F* on clean NiAl(110), 1.08/nm² coverage by rev-vdW-DF2 => shortest adsorbate–surface F–Al distance 1.70 Å